DFT results

According to rev-vdW-DF2, Mo(CH2CHCH2)(CO) adsorbed on Mo(110) has a C–H bond distance in the adsorbate of 1.14 Å and a C–O bond distance in the adsorbate of 1.32 Å.